DFT results

- SrCrSnAs₂ [R3̄m, #166]: DFT-r2SCAN density 5.29 g/cm³, energy above competing phases 43 meV/atom, cohesive energy 3.51 eV/atom, states at Fermi level 0.16 per eV per atom
- MgNb2O6 [Pbcn]: DFT-r2SCAN bulk modulus 150 GPa
- Sn₂SiTe₆ [Cm, #8]: r²SCAN+rVV10 density 5.82 g/cm³, energy above competing phases 43 meV/atom, cohesive energy 3.10 eV/atom, states at Fermi level 0.30 per eV per atom
- YMnCo₂B₂ [P6/mmm, #191]: DFT-r2SCAN energy of formation -0.35 eV/atom
- Mg2Mn3O8 [R-3m]: DFT-HSE06 theoretical band gap 4.11 eV
- Ta₂RhZn [P4/mmm, #123]: DFT-r2SCAN volume 15.8 Å³/atom
- SrIn₂GeO₆ [P1̄, #2]: the learned potential PET-MAD, at its own relaxed structure and not DFT's volume in a learned potential, at its own relaxed structure 14.44 Å³ per atom, formation energy in a learned potential, at its own relaxed structures -2.110 eV per atom, energy above rivals in a learned potential, at its own relaxed structures 102 meV per atom
- PNO₅ [I4̄, #82]: r²SCAN+rVV10 theoretical band gap 3.70 eV
- Cu₂VO₅ [Pnnm, #58]: DFT-r2SCAN volume 13.0 Å³/atom
- Ga₂CrO₅ [Cc, #9]: r²SCAN+U (remark: the magnetic order is undecided) net moment 0.25 μB/atom
- ZnRu₂O₅ [Pmn2₁, #31]: PET-OMat, harmonic, on a structure that the potential relaxed and DFT didn't lowest optical phonon at Γ (negative if imaginary) by a learned potential 40 cm⁻¹, highest phonon at Γ without the LO shift by a learned potential 680 cm⁻¹, lowest phonon among the waves that double the cell (negative if imaginary) by a learned potential 15 cm⁻¹, most imaginary phonon (negative, or 0 if there is none) by a learned potential 0 cm⁻¹, top of the phonon spectrum by a learned potential 680 cm⁻¹, mean phonon frequency by a learned potential 376 cm⁻¹
- Ag2Ir2O5 [P21/c]: DFT-r2SCAN density 10.70 g/cm³, energy above competing phases 69 meV/atom, cohesive energy 4.41 eV/atom, states at Fermi level 0.45 per eV per atom